First-principles data

crystal, symmetry, system, method, result, lab value
orthorhombic calcium chloride, Pnnm, -, Boltzmann equation in r2SCAN+rVV10, directionally averaged lattice thermal conductivity κL at 300 K from the r2SCAN phonon BTE 2.54 W/mK, "thermal conductivity = 0.04 W/(cm K), or 4 W/(m K)"
LiFeCr2O6, R3, -, r2SCAN+U, volume 9.3 A^3/atom, -
barium chloride (BaCl2), P4/nmm, -, r²SCAN, ρ_calc 3.79 g/cc; E_compound − E_competing phases 55 meV per atom; cohesive energy 4.44 eV per atom, "BaCl2 (Pnma): density = 3.856 g/cm³ (listed as specific gravity), cohesive energy = 1282 kJ/mol (298 K, enthalpy of atomisation at 298.15 K)"
Hg(ClO2)Br, P1, -, r²SCAN, volume 24.0 A^3/atom, -
Cu2MoTe4, I-42m, -, r²SCAN, heat of formation -0.15 eV per atom, -
GdNi4B4, P42/n, -, r²SCAN, volume 10.4 A^3/atom, -
Ba3Mn2Cd4Sb6, C2/m, transition: Néel, r2SCAN+rVV10 fit to orders, molecular-field Néel point (fit to ordered spin states) 464 K; Curie-Weiss temperature from energy mapping -698 K; width of the magnon spectrum from mapping the energies of magnetic orders onto a spin model 36 meV; spin-wave velocity vsw from exchange constants fitted to different magnetic orders 16.5 km s⁻¹, -
CsGe2F7, P2, -, r2SCAN+rVV10, volume 18.1 A^3/atom, -